When Sn$_2$Ge$_4$SiC in Fmm2 is calculated with DFT-PBEsol (remark: doubtful: the cell and its end members may not have kept one structure), the ΔE$_{mix}$ vs. Pmm2 SnGe$_2$C and Pmm2 SnGe$_2$Si is -11.26 meV/atom.